Relaxed structures from a DFT study of WF6 adsorbed on bare Au(111)

They can include metastable forms and reference structures, such as a clean host or a free molecule. Learned potentials proposed many of the starting structures, and made any amorphous part.

A slab (Au64F6W), relaxed in r2SCAN+rVV10 with the first 32 atoms held:
71
Lattice="11.5975 0 0 -5.7987 10.0437 0 0 0 28" pbc="T T F"
Au 0 1.674 5
Au 2.899 1.674 5
Au 5.799 1.674 5
Au 8.698 1.674 5
Au -1.45 4.185 5
Au 1.45 4.185 5
Au 4.349 4.185 5
Au 7.248 4.185 5
Au -2.899 6.696 5
Au 0 6.696 5
Au 2.899 6.696 5
Au 5.799 6.696 5
Au -4.349 9.207 5
Au -1.45 9.207 5
Au 1.45 9.207 5
Au 4.349 9.207 5
Au 1.45 0.837 7.367
Au 4.349 0.837 7.367
Au 7.248 0.837 7.367
Au 10.148 0.837 7.367
Au 0 3.348 7.367
Au 2.899 3.348 7.367
Au 5.799 3.348 7.367
Au 8.698 3.348 7.367
Au -1.45 5.859 7.367
Au 1.45 5.859 7.367
Au 4.349 5.859 7.367
Au 7.248 5.859 7.367
Au -2.899 8.37 7.367
Au 0 8.37 7.367
Au 2.899 8.37 7.367
Au 5.799 8.37 7.367
Au 2.844 0.032 9.718
Au 5.743 0.034 9.719
Au 8.643 0.034 9.718
Au 11.542 0.032 9.718
Au 1.394 2.539 9.716
Au 4.294 2.542 9.717
Au 7.192 2.544 9.719
Au 10.091 2.543 9.719
Au -0.058 5.054 9.716
Au 2.846 5.054 9.717
Au 5.744 5.054 9.718
Au 8.641 5.054 9.718
Au -1.508 7.567 9.717
Au 1.393 7.567 9.717
Au 4.297 7.567 9.716
Au 7.194 7.566 9.717
Au -0.082 1.719 12.102
Au 2.82 1.719 12.104
Au 5.718 1.721 12.106
Au 8.617 1.722 12.105
Au -1.534 4.23 12.103
Au 1.37 4.229 12.082
Au 4.272 4.229 12.101
Au 7.167 4.232 12.106
Au -2.982 6.743 12.105
Au -0.086 6.743 12.09
Au 2.821 6.749 12.083
Au 5.721 6.743 12.102
Au -4.43 9.254 12.104
Au -1.531 9.255 12.105
Au 1.368 9.258 12.103
Au 4.269 9.256 12.103
F 1.216 4.299 15.033
F 3.042 6.156 15.012
F 0.521 6.813 15.037
W 1.603 5.758 16.107
F 2.689 4.702 17.151
F 0.159 5.355 17.173
F 1.992 7.219 17.155

A slab (Au64F6W), relaxed in r2SCAN+rVV10 with the first 32 atoms held:
71
Lattice="11.5975 0 0 -5.7987 10.0437 0 0 0 28" pbc="T T F"
Au 0 1.674 5
Au 2.899 1.674 5
Au 5.799 1.674 5
Au 8.698 1.674 5
Au -1.45 4.185 5
Au 1.45 4.185 5
Au 4.349 4.185 5
Au 7.248 4.185 5
Au -2.899 6.696 5
Au 0 6.696 5
Au 2.899 6.696 5
Au 5.799 6.696 5
Au -4.349 9.207 5
Au -1.45 9.207 5
Au 1.45 9.207 5
Au 4.349 9.207 5
Au 1.45 0.837 7.367
Au 4.349 0.837 7.367
Au 7.248 0.837 7.367
Au 10.148 0.837 7.367
Au 0 3.348 7.367
Au 2.899 3.348 7.367
Au 5.799 3.348 7.367
Au 8.698 3.348 7.367
Au -1.45 5.859 7.367
Au 1.45 5.859 7.367
Au 4.349 5.859 7.367
Au 7.248 5.859 7.367
Au -2.899 8.37 7.367
Au 0 8.37 7.367
Au 2.899 8.37 7.367
Au 5.799 8.37 7.367
Au 2.84 0.033 9.716
Au 5.743 0.033 9.717
Au 8.644 0.033 9.718
Au 11.54 0.032 9.718
Au 1.393 2.541 9.718
Au 4.292 2.544 9.718
Au 7.192 2.543 9.719
Au 10.091 2.542 9.718
Au -0.056 5.049 9.716
Au 2.843 5.053 9.719
Au 5.742 5.053 9.719
Au 8.64 5.052 9.718
Au -1.508 7.564 9.717
Au 1.395 7.563 9.717
Au 4.294 7.564 9.718
Au 7.191 7.564 9.719
Au -0.082 1.719 12.104
Au 2.817 1.72 12.105
Au 5.716 1.723 12.103
Au 8.615 1.719 12.104
Au -1.533 4.228 12.104
Au 1.369 4.228 12.103
Au 4.266 4.231 12.106
Au 7.165 4.23 12.106
Au -2.986 6.738 12.101
Au -0.085 6.736 12.083
Au 2.82 6.739 12.103
Au 5.716 6.741 12.106
Au -4.434 9.252 12.103
Au -1.534 9.258 12.087
Au 1.372 9.25 12.092
Au 4.268 9.252 12.105
F 0.364 6.874 15.035
F -1.779 8.356 15.003
F 0.575 9.469 15.046
W -0.299 8.23 16.108
F -1.176 6.985 17.14
F 1.186 8.104 17.188
F -0.963 9.589 17.155

A slab (Au64F6W), relaxed in r2SCAN+rVV10 with the first 32 atoms held:
71
Lattice="11.5975 0 0 -5.7987 10.0437 0 0 0 28" pbc="T T F"
Au 0 1.674 5
Au 2.899 1.674 5
Au 5.799 1.674 5
Au 8.698 1.674 5
Au -1.45 4.185 5
Au 1.45 4.185 5
Au 4.349 4.185 5
Au 7.248 4.185 5
Au -2.899 6.696 5
Au 0 6.696 5
Au 2.899 6.696 5
Au 5.799 6.696 5
Au -4.349 9.207 5
Au -1.45 9.207 5
Au 1.45 9.207 5
Au 4.349 9.207 5
Au 1.45 0.837 7.367
Au 4.349 0.837 7.367
Au 7.248 0.837 7.367
Au 10.148 0.837 7.367
Au 0 3.348 7.367
Au 2.899 3.348 7.367
Au 5.799 3.348 7.367
Au 8.698 3.348 7.367
Au -1.45 5.859 7.367
Au 1.45 5.859 7.367
Au 4.349 5.859 7.367
Au 7.248 5.859 7.367
Au -2.899 8.37 7.367
Au 0 8.37 7.367
Au 2.899 8.37 7.367
Au 5.799 8.37 7.367
Au 2.843 0.032 9.718
Au 5.742 0.03 9.718
Au 8.641 0.032 9.717
Au 11.541 0.033 9.719
Au 1.392 2.543 9.719
Au 4.292 2.54 9.717
Au 7.193 2.54 9.717
Au 10.091 2.543 9.719
Au -0.057 5.055 9.717
Au 2.84 5.055 9.717
Au 5.742 5.054 9.716
Au 8.644 5.055 9.717
Au -1.505 7.566 9.718
Au 1.392 7.566 9.718
Au 4.291 7.567 9.717
Au 7.194 7.566 9.718
Au -0.083 1.72 12.105
Au 2.815 1.718 12.103
Au 5.717 1.718 12.102
Au 8.618 1.718 12.104
Au -1.529 4.231 12.104
Au 1.364 4.231 12.104
Au 4.262 4.229 12.084
Au 7.171 4.229 12.085
Au -2.979 6.743 12.103
Au -0.082 6.742 12.105
Au 2.814 6.744 12.103
Au 5.716 6.747 12.088
Au -4.431 9.255 12.103
Au -1.532 9.253 12.105
Au 1.367 9.253 12.105
Au 4.265 9.255 12.104
F 4.384 4.208 15.041
F 6.991 4.219 15.039
F 5.677 6.47 15.053
W 5.685 4.96 16.124
F 5.693 3.444 17.167
F 4.377 5.701 17.184
F 6.99 5.713 17.18

A slab (Au64F6W), relaxed in r2SCAN+rVV10 with the first 32 atoms held:
71
Lattice="11.5975 0 0 -5.7987 10.0437 0 0 0 28" pbc="T T F"
Au 0 1.674 5
Au 2.899 1.674 5
Au 5.799 1.674 5
Au 8.698 1.674 5
Au -1.45 4.185 5
Au 1.45 4.185 5
Au 4.349 4.185 5
Au 7.248 4.185 5
Au -2.899 6.696 5
Au 0 6.696 5
Au 2.899 6.696 5
Au 5.799 6.696 5
Au -4.349 9.207 5
Au -1.45 9.207 5
Au 1.45 9.207 5
Au 4.349 9.207 5
Au 1.45 0.837 7.367
Au 4.349 0.837 7.367
Au 7.248 0.837 7.367
Au 10.148 0.837 7.367
Au 0 3.348 7.367
Au 2.899 3.348 7.367
Au 5.799 3.348 7.367
Au 8.698 3.348 7.367
Au -1.45 5.859 7.367
Au 1.45 5.859 7.367
Au 4.349 5.859 7.367
Au 7.248 5.859 7.367
Au -2.899 8.37 7.367
Au 0 8.37 7.367
Au 2.899 8.37 7.367
Au 5.799 8.37 7.367
Au 2.843 0.034 9.718
Au 5.743 0.034 9.718
Au 8.641 0.033 9.717
Au 11.54 0.034 9.718
Au 1.393 2.544 9.72
Au 4.291 2.543 9.719
Au 7.192 2.542 9.719
Au 10.092 2.543 9.719
Au -0.056 5.054 9.718
Au 2.841 5.054 9.718
Au 5.741 5.053 9.717
Au 8.643 5.053 9.717
Au -1.502 7.567 9.716
Au 1.393 7.566 9.718
Au 4.289 7.568 9.716
Au 7.192 7.567 9.717
Au -0.082 1.721 12.106
Au 2.817 1.721 12.106
Au 5.716 1.72 12.104
Au 8.617 1.72 12.105
Au -1.528 4.23 12.105
Au 1.367 4.232 12.105
Au 4.263 4.23 12.104
Au 7.165 4.227 12.094
Au -2.977 6.741 12.084
Au -0.08 6.743 12.104
Au 2.814 6.743 12.104
Au 5.712 6.742 12.083
Au -4.432 9.257 12.101
Au -1.531 9.256 12.102
Au 1.368 9.254 12.104
Au 4.266 9.256 12.103
F 5.845 7.104 15.026
F -3.151 7.258 15.023
F 7.282 4.929 15.059
W 7.191 6.446 16.115
F -4.496 7.971 17.143
F 5.931 5.633 17.18
F -3.059 5.789 17.181

A slab (Au64F6W), relaxed in rev-vdW-DF2 with the first 32 atoms held:
71
Lattice="11.688 0 0 -5.844 10.1221 0 0 0 28.2184" pbc="T T F"
Au 0 1.687 5.039
Au 2.922 1.687 5.039
Au 5.844 1.687 5.039
Au 8.766 1.687 5.039
Au -1.461 4.218 5.039
Au 1.461 4.218 5.039
Au 4.383 4.218 5.039
Au 7.305 4.218 5.039
Au -2.922 6.748 5.039
Au 0 6.748 5.039
Au 2.922 6.748 5.039
Au 5.844 6.748 5.039
Au -4.383 9.279 5.039
Au -1.461 9.279 5.039
Au 1.461 9.279 5.039
Au 4.383 9.279 5.039
Au 1.461 0.844 7.425
Au 4.383 0.844 7.425
Au 7.304 0.844 7.425
Au 10.227 0.844 7.425
Au 0 3.374 7.425
Au 2.922 3.374 7.425
Au 5.844 3.374 7.425
Au 8.766 3.374 7.425
Au -1.461 5.905 7.425
Au 1.461 5.905 7.425
Au 4.383 5.905 7.425
Au 7.304 5.905 7.425
Au -2.922 8.435 7.425
Au 0 8.435 7.425
Au 2.922 8.435 7.425
Au 5.844 8.435 7.425
Au 2.866 0.032 9.794
Au 5.788 0.033 9.794
Au 8.711 0.033 9.794
Au 11.633 0.032 9.794
Au 1.405 2.56 9.793
Au 4.328 2.562 9.794
Au 7.249 2.563 9.795
Au 10.171 2.562 9.794
Au -0.057 5.093 9.792
Au 2.868 5.092 9.792
Au 5.789 5.093 9.794
Au 8.709 5.093 9.794
Au -1.519 7.625 9.793
Au 1.405 7.625 9.792
Au 4.33 7.625 9.792
Au 7.25 7.624 9.793
Au -0.081 1.732 12.195
Au 2.843 1.732 12.196
Au 5.764 1.733 12.198
Au 8.685 1.734 12.197
Au -1.543 4.263 12.195
Au 1.382 4.261 12.18
Au 4.305 4.262 12.195
Au 7.225 4.264 12.198
Au -3.003 6.794 12.197
Au -0.083 6.795 12.184
Au 2.844 6.797 12.181
Au 5.766 6.794 12.195
Au -4.463 9.325 12.196
Au -1.542 9.326 12.196
Au 1.381 9.327 12.195
Au 4.303 9.326 12.196
F 1.235 4.381 15.315
F 2.893 6.414 15.309
F 0.303 6.834 15.326
W 1.483 5.874 16.402
F 2.667 4.911 17.456
F 0.069 5.332 17.472
F 1.733 7.372 17.467

A slab (Au64F6W), relaxed in vdW-DF2 with the first 32 atoms held:
71
Lattice="12.3119 0 0 -6.1559 10.6624 0 0 0 29.7248" pbc="T T F"
Au 0 1.777 5.308
Au 3.078 1.777 5.308
Au 6.156 1.777 5.308
Au 9.234 1.777 5.308
Au -1.539 4.443 5.308
Au 1.539 4.443 5.308
Au 4.617 4.443 5.308
Au 7.694 4.443 5.308
Au -3.078 7.109 5.308
Au 0 7.109 5.308
Au 3.078 7.109 5.308
Au 6.156 7.109 5.308
Au -4.617 9.774 5.308
Au -1.539 9.774 5.308
Au 1.539 9.774 5.308
Au 4.617 9.774 5.308
Au 1.539 0.889 7.821
Au 4.617 0.889 7.821
Au 7.694 0.889 7.821
Au 10.773 0.889 7.821
Au 0 3.554 7.821
Au 3.078 3.554 7.821
Au 6.156 3.554 7.821
Au 9.234 3.554 7.821
Au -1.539 6.22 7.821
Au 1.539 6.22 7.821
Au 4.617 6.22 7.821
Au 7.694 6.22 7.821
Au -3.078 8.886 7.821
Au 0 8.886 7.821
Au 3.078 8.886 7.821
Au 6.156 8.886 7.821
Au 3.017 0.033 10.312
Au 6.094 0.037 10.311
Au 9.174 0.037 10.311
Au 12.252 0.033 10.312
Au 1.48 2.689 10.307
Au 4.559 2.696 10.31
Au 7.634 2.7 10.313
Au 10.71 2.697 10.311
Au -0.066 5.363 10.306
Au 3.024 5.361 10.307
Au 6.099 5.364 10.311
Au 9.169 5.365 10.31
Au -1.608 8.036 10.307
Au 1.478 8.036 10.307
Au 4.566 8.034 10.308
Au 7.635 8.031 10.312
Au 1.446 4.484 12.815
Au -0.105 7.165 12.822
Au 2.992 7.166 12.817
Au -0.098 1.826 12.858
Au 2.988 1.825 12.864
Au 6.062 1.829 12.869
Au 9.136 1.831 12.865
Au -1.642 4.493 12.857
Au 4.531 4.49 12.86
Au 7.599 4.495 12.869
Au -3.177 7.161 12.867
Au 6.067 7.159 12.864
Au -4.711 9.826 12.865
Au -1.636 9.83 12.866
Au 1.442 9.833 12.858
Au 4.523 9.83 12.86
F 1.341 4.692 15.947
F 2.89 6.862 15.951
F 0.236 7.118 15.956
W 1.491 6.221 17.061
F 2.751 5.318 18.133
F 0.085 5.576 18.138
F 1.642 7.756 18.143
